scandium nitride (Sc5N4) [R-3m, #166], (10-17) facet; r²SCAN; WF: 2.83 eV
intermetallic Hf5MnZn4 [P4/mmm, #123]; r²SCAN; magnetic moment per atom: 0.00 μB per atom
alpha-calcium fluoride; r²SCAN; calculated band gap Eg: 8.03 eV; vs experiment: band gap = 11.6 eV
barium cadmium oxide (Ba3CdO4) [R-3c, #167]; TASK; TASK-calculated energy separation between the lowest direct gap and the fundamental gap: 0.00 eV
bismuth magnesium telluride (Bi4MgTe7) [P-3m1, #164]; r²SCAN+rVV10; shear modulus of elasticity: 19 GPa; E: 47 GPa
MnP-type molybdenum monoarsenide, gap: HSE06; Meep, on r²SCAN; mask-induced best-focus difference between two pitches: 6.0 nm; dense-line contrast of the mask: 93.5 %
GaOF [Pmn21]; r²SCAN (remark: with a line 77% as strong at 176 cm⁻¹); wavenumber of the most intense Raman band in the 120–400 cm⁻¹ region: 288 1/cm
Ag2CdSnSeS3 [Pc, #7]; r²SCAN+rVV10; cell volume per atom: 25.0 A^3/atom